First-principles data

| crystal | symmetry | system | functional | remark | result | lab value |
|---|---|---|---|---|---|---|
| RbCoF₆ | R-3m, rhombohedral | - | DFT (LDA) | - | formation energy -2.27 eV per atom | - |
| HgZnSe₂ | I-42d, tetragonal | pressurized to 4.5 GPa | Stillinger-Weber (force field) | - | lowest optical phonon at the zone centre (negative if imaginary) 72.61 cm⁻¹ | - |
| InGaZnO₄ (IGZO) | R3m, rhombohedral | pressurized to 2.5 GPa | GW (G0W0@r2SCAN) | - | calculated smallest direct gap 3.248 eV | InGaZnO4 (R-3m) at ambient pressure: band gap 3.5 eV (single crystal) |
| TbSBr | Pmmn | - | HISS | not the ground state | net magnetic moment 2.00 μB per atom | - |
| Mg₂ScPd₃ | P4/mmm, tetragonal | - | DFT (PBEsol) | - | resistivity at 300 K 8.1 μΩ cm | - |
| Sn₃Si₅ | R3m, rhombohedral | - | DFT (PBEsol) | - | volume 25.1 Å³ per atom | - |
| NbHf₅C₆ | P-3m1, trigonal | - | SG4 | - | volume 12.0 Å³ per atom | - |
| HgCd₄SSe₄ | Imm2, orthorhombic | - | DFT (PBEsol) | - | shear modulus (Hill average) 15.49 GPa; Young's modulus (Hill average) 42.38 GPa; Poisson's ratio (Hill average) 0.368; longitudinal speed of sound in a polycrystal 3.512 km/s; transverse speed of sound in a polycrystal 1.604 km/s | - |
| ZrHfN₂ | Pmmn, orthorhombic | - | rSCAN | doubtful: it includes the strain energy of another functional's geometry | formation energy -2.02 eV per atom | - |
| W₃Cr | Fm-3m, cubic | - | hybrid DFT (HSE06) | - | Poisson's ratio (Hill average) 0.279; longitudinal speed of sound in a polycrystal 5.572 km/s; transverse speed of sound in a polycrystal 3.087 km/s; elastic Debye temperature 417.1 K | - |
| Rb₃WO₃F₃ | R3, rhombohedral | - | DFT (PBEsol) | - | mean electron effective mass 2.55 electron masses | - |
| CuIn₃P₂Se₂ | P-4m2, tetragonal | - | r2SCAN+rVV10 | doubtful: the gap is so narrow that the bands may be inverted | hole mass (harmonic mean over directions) 0.130 m_e | - |
| Zr₂TiO | C2/c, monoclinic | - | DFT (PBEsol) | - | bulk modulus 144 GPa | - |
| Nb₃VSi₂C₂ | P3m1, trigonal | - | DFT (PBEsol) | - | density of states within about 0.2 eV of the Fermi level 0.419 states/eV per atom; shear modulus (Hill average) 113.0 GPa; Young's modulus (Hill average) 289.2 GPa; elastic constant C11 316.8 GPa; elastic constant C12 142.1 GPa; elastic constant C13 183.9 GPa | - |
| α-silver gallium oxide | - | - | hybrid DFT (HSE06) | - | calculated band gap 2.03 eV | band gap 2.38 eV (α, delafossite) |
| AcLaTl2Se2S2 | P2/m | +0.75% shear strain between [010] and [100] | DFT (PBEsol) | - | energy relative to the unstrained cell 0.130 meV/atom; shear stress 0.182 GPa | - |